Crystal, Space group, Method, B_0 [GPa]
Ga2SiSe, I-42d, PET-OMat-S (machine-learned potential), 55
ordered SrCaMg0.5Cd0.5P2, Cm, PET-OMat-S (machine-learned potential), 44
Mn2TaHf, P4/mmm, DFT-PBEsol, 213
BiGaCsH, P3m1, DFT (LDA), 28
CuSrO6I, P312, DFT-PBEsol, 94
PdSc6Si2, P-62m, DFT-PBEsol, 87
Ba2CN2Br2, C2/m, DFT-r2SCAN, 36
VTi2ZrN4, R-3m, DFT-PBEsol, 297
CuBaTeO6, P312, DFT-PBEsol, 91
W2S5O, C2/m, DFT-PBEsol, 30
Ti3Cu2Al4, C2/m, DFT-PBEsol, 128
ZrTi2V6Mn3, Immm, DFT-PBEsol, 187
Sn3TiS3Se5, Pm, PET-OMat-S+D3(BJ) (machine-learned potential), 34
ordered Hf0.2Zr0.8Se2, C2/m, PET-OMat-S+D3(BJ) (machine-learned potential), 41
TaHfSi, P4/mbm, DFT-r2SCAN, 182
AlNiScN, P4/nmm, PET-OMat-S (machine-learned potential), 137